DFT results

r2SCAN meta-GGA run on WRh₂ (001) surface (I4₁/amd), film 22.9 angstroms in thickness finished: mean nearest-neighbor separation = 2.659 angstrom, film thickness (nucleus to nucleus) = 21.05 angstrom, shortest interatomic distance d_min = 2.573 angstrom